BiSbSe2Te, Cl on the Te site (ClTe) in a sheet, 1 out of 7
functional: PBEsol
ΔE_sub: -0.57 eV